DFT results

Calculations on ordered ScSe₀.₂₅S₀.₇₅ (No. 221) with rSCAN yield a near-Fermi-level density of states (DOS, window half-width ≈ 0.4 eV) of 0.571 states/eV per atom.
With r²SCAN, we obtain for the (001) surface of Sr2Pb (Pnma) (5.0 Å film) an average distance from each atom to its closest neighbor of 3.245 Å, an extent of the slab's atomic coordinates along the surface normal of 2.825 Å and a minimum atomic pair distance r_min of 3.245 Å.
Calculations on substitutional Ag on the Zn site (AgZn) in Pd₇Au₃Zn₂ (No. 69) (1 of 6 replaced) with GGA-PBEsol yield a near-Fermi-level density of states (DOS, window half-width ≈ 0.4 eV) of 0.748 states/eV per atom.
Calculations on neutral interstitial Ar (Arᵢ) in Ag₃TiF₇ (No. 160) (33-atom supercell, elemental reference states) with GGA-PBEsol yield a formation enthalpy of 1.23 eV.
Calculations on Pb₅SnS₅Se (No. 6) with MN15-L yield a calculated largest energy gap near the Fermi level of 0.200 eV and a calculated occupied-unoccupied gap of 0.200 eV.
Calculations on ScHfZr₂ (No. 62) with GGA-PBEsol yield a V/N of 22.3 A^3/atom.
With rVV10, we obtain for a sheet of As₂S₂Se (No. 14) (1L) an electron effective mass of 0.73 m_0.
Calculations on a (101̄0)-oriented La₃Rh₂AgIn₃ surface (No. 189) (19.6 Å slab) with HSE yield a near-Fermi-level density of states (DOS, window half-width ≈ 0.2 eV) of 0.490 states/eV per atom.
Calculations on indium monoxide (No. 139) with MACE-MPA-0+D3(BJ) (machine-learned potential) yield an elastic constant C11 of 98.42 GPa, an elastic constant C12 of 99.28 GPa, an elastic constant C13 of 47.36 GPa, an elastic constant C33 of 134.3 GPa and an elastic constant C44 of 16.93 GPa.
With r²SCAN, we obtain for neutral antisite Ta on the Si sublattice (TaSi) in TaSiC₂ (No. 160) (supercell of 28 atoms) a near-Fermi-level density of states (DOS, window half-width ≈ 0.4 eV) of 0.310 states/eV per atom.
With GGA-PBEsol, we obtain for Mn₂Rh₉Cu (No. 123) a near-Fermi-level density of states (DOS, window half-width ≈ 0.4 eV) of 1.228 states/eV per atom, a degree of spin polarisation around EF of 27.67 % and a largest on-site spin moment of 2.447 μB.
Calculations on a (112̄0)-oriented Zr₄C₃P surface (No. 166) (6.7 Å slab) with HSE yield a calculated band gap of 0.00 eV.